Computed values

We ran r2SCAN+rVV10 on the reaction C8H18O3P* → C8H17* + HO3P* at a full inhibitor layer of octylphosphonic acid (bound by OctPO3H2 → PC8H18O3* + ½ H2; 5.4 per nm²) on clean Cu(111) (surface cell area 1.48 nm²) (remark: this method missed its lab check on layers' densities and losses; other bonds change too; the products may lie far above their lowest places) and found that its reaction energy ΔE, products in the adsorbed state is 2.61 eV.
We ran rev-vdW-DF2//r2SCAN+rVV10 on the reaction C2H3O2* + HCl → AcOH + Cl* at a full inhibitor layer of acetic acid (bound by AcOH + OH* → C2H3O2* + H2O; 0.7 per nm²) on methylated amorphous SiO2 (a model of SiOCH), with 2.8 Si-CH3 and 1.4 OH per nm² (1.45 nm² cell) (remark: r2SCAN+rVV10 missed its lab check on layers' densities and losses; one patch of a glass that a learned potential made; the slab may have a lower form) and found that its energy change of reaction from isolated reactants to adsorbed products is -0.32 eV, its energy of the separated products relative to the separated reactants is 0.02 eV and its energy cost of desorbing the volatile by-product is 0.34 eV.
When the reaction C6H13F3NSi* → C3H4F3* + C3H9NSi* at a full inhibitor layer of (dimethylamino)dimethyl(3,3,3-trifluoropropyl)silane (bound by SiMe2(C2H4CF3)(NMe2) → SiC6H13NF3* + CH3*; 1.3 per nm²) on clean W(110) (surface cell area 1.48 nm²) is calculated with RPBE//r2SCAN+rVV10 (remark: r2SCAN+rVV10 missed its lab check on layers' densities and losses; the products may lie far above their lowest places), the reaction energy ΔE, products in the adsorbed state is 0.19 eV.
When the reaction [C5H9O2]* + HfCl4 → Cl* + [C5H9O2]HfCl3* at a full inhibitor layer of pivalic acid (bound by tBuCOOH + OH* → C5H9O2* + H2O; 3.3 per nm²) on a-HfO2 (6.7 OH/nm²) (surface cell area 1.19 nm²) is calculated with ωB97M-V//r2SCAN+rVV10 (remark: not checked against measurements; one patch of a glass that a learned potential made), the energy change of reaction from isolated reactants to adsorbed products is -1.88 eV.
We ran rev-vdW-DF2//r2SCAN+rVV10 on the reaction N-H* + Ru(dmbd)(CO)3 → N-Ru(CO)3(dmbd·H)* (Ru(dmbd)(CO)3 = tricarbonyl(2,3-dimethylbutadiene)ruthenium) on amorphous Si3N4 with F and NH surface densities of 4.3 and 4.3 nm⁻², respectively (surface cell area 1.16 nm²) (remark: not checked against measurements; its edge-sharing tetrahedra may be unusually reactive; one patch of a glass that a learned potential made; the slab has a lower form) and found that its energy change of reaction from isolated reactants to adsorbed products is -0.02 eV.
When the reaction C5H14NSi* → CH3* + C4H11NSi* at a full inhibitor layer of (dimethylamino)trimethylsilane (bound by SiMe3(NMe2) → SiC5H14N* + H*; 2.7 per nm²) on clean (111) face of CoSi2 exposing a Si-Co-Si triple layer (surface cell area 1.10 nm²) is calculated with optB88-vdW//r2SCAN+rVV10 (remark: r2SCAN+rVV10 missed its lab check on layers' densities and losses; the products may lie far above their lowest places), the reaction energy ΔE, products in the adsorbed state is 0.48 eV.
When the reaction N-H* + MoO2Cl2 → N-MoO2Cl* + HCl on θ-TaN(0001) with every next-layer N site taken by NH (surface cell area 0.89 nm²) is calculated with rev-vdW-DF2//r2SCAN+rVV10 (remark: not checked against measurements; a structure isn't fully relaxed; its electronic state is in doubt), the energy change of reaction from isolated reactants to adsorbed products is -1.12 eV, the energy of the separated products relative to the separated reactants is -0.83 eV and the energy cost of desorbing the volatile by-product is 0.29 eV.
We ran optB88-vdW//r2SCAN+rVV10 on the reaction RuO4 → RuO3* + O* at a full inhibitor layer of 1-octanethiol (bound by OctSH → C8H17S* + ½ H2; 5.7 per nm²) on bare Ru(0001) (1.57 nm² cell) (remark: not checked against measurements; other bonds change too; the inhibitors move aside, over an unknown barrier) and found that its energy change of reaction from isolated reactants to adsorbed products is -2.87 eV.
When the reaction CoCp(CO)2 → C7H4CoO2* + H* (by C-H scission; CoCp(CO)2 = dicarbonyl(cyclopentadienyl)cobalt) on clean Co(0001) (surface cell area 0.84 nm²) is calculated with r2SCAN+rVV10 (remark: not checked against measurements; other bonds change too), the adsorbed-product state energy with respect to the isolated reactants (with annealing of the surface) is -2.42 eV.
We ran r2SCAN+rVV10 on the reaction C3H9Si* → CH3* + C2H6Si* at a full inhibitor layer of (diethylamino)trimethylsilane (bound by SiMe3(NEt2) → C4H10N* + SiC3H9*; 1.3 per nm²) on clean Mo(110) (surface cell area 1.54 nm²) (remark: this method missed its lab check on layers' densities and losses; the products may lie far above their lowest places) and found that its reaction energy ΔE, products in the adsorbed state is 0.04 eV.
We ran optB88-vdW//r2SCAN+rVV10 on the reaction O-H* + SiMe2(C2H4CF3)(NMe2) → O-SiMe2(C2H4CF3)* + HNMe2 (SiMe2(C2H4CF3)(NMe2) = (dimethylamino)dimethyl(3,3,3-trifluoropropyl)silane) on amorphous Al2O3 with 7.2 OH per nm² (1.11 nm² cell) (remark: not checked against measurements; one patch of a glass that a learned potential made; the slab has a lower form) and found that its energy change of reaction from isolated reactants to adsorbed products is -2.27 eV and its energy cost of desorbing the volatile by-product is 0.93 eV.
We ran RPBE//r2SCAN+rVV10 on the reaction O-H* + Hf(OtBu)4 → O-Hf(OtBu)3* + tBuOH (Hf(OtBu)4 = tetrakis(tert-butoxo)hafnium) on TiN(111) with θ(O) = 1 at the next N sites and θ(H) = 1/3 on top of the O (surface cell area 1.62 nm²) (remark: not checked against measurements; the gaseous product is hardly bound there) and found that its energy change of reaction from isolated reactants to adsorbed products is 2.06 eV.
We ran rev-vdW-DF2//r2SCAN+rVV10 on the reaction O-H* + Ru(tmm)(CO)3 → O-Ru(CO)3(tmm·H)* (Ru(tmm)(CO)3 = tricarbonyl(trimethylenemethane)ruthenium) at a full inhibitor layer of ethanol (bound by EtOH + OH* → C2H5O* + H2O; 4.5 per nm²), less one molecule per cell, on monoclinic ZrO2(-111), hydroxylated (4.5 bridging OH per nm²) (surface cell area 1.33 nm²) (remark: not checked against measurements; other bonds change too) and found that its energy change of reaction from isolated reactants to adsorbed products is -0.74 eV.
We ran optB88-vdW//r2SCAN+rVV10 on the reaction O-H* + Ru(cymene)(chd) → O-Ru(cymene)(chd·H)* (Ru(cymene)(chd) = (1,3-cyclohexadiene)(p-cymene)ruthenium) on wurtzite CoO(0001) with 5.7 bridging OH per nm² (a model of native cobalt oxide) (surface cell area 1.40 nm²) (remark: not checked against measurements; this method nearly closes the oxide's gap) and found that its energy change of reaction from isolated reactants to adsorbed products is -1.05 eV.
We ran r2SCAN+rVV10 on the reaction O-H* + MoO2Cl2 → O-MoOCl2(OH)* on hydroxylated hexagonal La2O3(0001) (10.0 OH/nm²) (surface cell area 1.20 nm²) (remark: not checked against measurements; other bonds change too; the slab has a lower form; the surface has many forms, and lower ones may exist) and found that its energy change of reaction from isolated reactants to adsorbed products is -2.38 eV.
When the reaction Si-H* + NiCp2 → Si-Ni(C5H5)* + CpH (NiCp2 = bis(cyclopentadienyl)nickel) on 2×1-reconstructed Si(100) with both atoms of each dimer terminated by one H apiece (surface cell area 1.18 nm²) is calculated with HSE06-D3(BJ)//r2SCAN+rVV10 (remark: not checked against measurements), the energy change of reaction from isolated reactants to adsorbed products is 0.33 eV and the energy of the separated products relative to the separated reactants is 0.30 eV.
When the reaction Ru(chd)(CO)3 → RuC9H8O3* (in which its C bonds to the surface's O; Ru(chd)(CO)3 = tricarbonyl(1,3-cyclohexadiene)ruthenium) on native-oxide model for ruthenium consisting of a disordered RuO2 layer on Ru(0001) with 3.8 OH per square nanometre (surface cell area 1.57 nm²) is calculated with RPBE//r2SCAN+rVV10 (remark: not checked against measurements; its electronic state is in doubt; one patch of a glass that a learned potential made), the energy change of reaction from isolated reactants to adsorbed products is 0.47 eV.
We ran r2SCAN+rVV10 on the reaction [C2H5O]* + Ru(EtCp)2 → EtCp* + [C2H5O]Ru(EtCp) (Ru(EtCp)2 = bis(ethylcyclopentadienyl)ruthenium) at a full inhibitor layer of ethanol (bound by EtOH + OH* → C2H5O* + H2O; 3.4 per nm²) on amorphous MoO3 with 4.1 OH/nm² (model of the native oxide on Mo) (surface cell area 1.46 nm²) (remark: not checked against measurements; one patch of a glass that a learned potential made) and found that its energy of the separated products relative to the separated reactants is 2.38 eV.
When the reaction O-H* + MoF6 → O-MoF5* + HF on hydroxylated rutile SnO2(110) surface, terminal OH density 4.7 nm⁻² and bridging OH density 4.7 nm⁻² (surface cell area 1.29 nm²) is calculated with optB88-vdW//r2SCAN+rVV10 (remark: not checked against measurements; sensitive to the slab's thickness), the energy of the separated products relative to the separated reactants, with surface annealing is -0.38 eV.
We ran rev-vdW-DF2//r2SCAN+rVV10 on the reaction O-[C3H9Si]* + MoCl5 → O-MoCl4* + [C3H9Si]Cl at a full inhibitor layer of (dimethylamino)trimethylsilane (bound by SiMe3(NMe2) + H* → SiC3H9* + C2H7N; 3.3 per nm²) on Si0.5Ge0.5(100) with OH on the Si end and H on the Ge end of each dimer, placed on alternate sides of the row (surface cell area 1.22 nm²) (remark: not checked against measurements; one random arrangement of the alloy) and found that its energy of the separated products relative to the separated reactants is -0.64 eV.
We ran HSE06-D3(BJ)//r2SCAN+rVV10 on the reaction Co(CO)2(C5H4)* + H2 → Co(CO)(C5H4)(H2)* + CO (with the co-reactant's H-H bond parted) on Cu2O(100) with 5.6 bridging OH per nm² (a model of copper's native oxide), carrying the product of CoCp(CO)2 → C7H4CoO2* + H* (by C-H scission) (1.43 nm² cell) (remark: not checked against measurements; the precursor's own reaction is doubtful) and found that its energy change of reaction from isolated reactants to adsorbed products is 0.73 eV, its energy of the separated products relative to the separated reactants is 1.00 eV, its energy of the separated products relative to the separated reactants, with surface annealing is 0.87 eV and its energy cost of desorbing the volatile by-product is 0.27 eV.
When the reaction HfCl4 → HfCl3* + Cl* at a full inhibitor layer of (dimethylamino)trimethylsilane (bound by SiMe3(NMe2) + H* → SiC3H9* + C2H7N; 2.8 per nm²) on hydroxylated wurtzite ZnO(0001), with 5.6 bridging OH per nm² (1.44 nm² cell) is calculated with r2SCAN+rVV10 (remark: not checked against measurements; a product has no bond to the surface, and might desorb; a surface atom is drawn up, over an unknown barrier; the polar slab has an unscreened field), the energy change of reaction from isolated reactants to adsorbed products is -0.66 eV.
When the reaction Mo(C6H6)* + H2 → MoH(C6H6)* + H* (with that H on an atom that held the fragment) on amorphous WO3 with 4.1 OH per nm² (a model of tungsten's native oxide), carrying the product of Mo(C6H6)2 → Mo(C6H6)* + C6H6 (surface cell area 1.46 nm²) is calculated with r2SCAN+rVV10 (remark: not checked against measurements; one patch of a glass that a learned potential made; the precursor's own reaction is doubtful), the energy change of reaction from isolated reactants to adsorbed products is 0.47 eV.
We ran RPBE//r2SCAN+rVV10 on the reaction HfCp(NMe2)3 → C11H22HfN3* + H* (by C-H scission; HfCp(NMe2)3 = (cyclopentadienyl)tris(dimethylamido)hafnium) on clean NiSi(010) facet (space group No. 62 in the Pnma setting, shortest lattice vector b) (surface cell area 1.13 nm²) (remark: not checked against measurements; the slab has a lower form) and found that its energy change of reaction from isolated reactants to adsorbed products is 2.03 eV.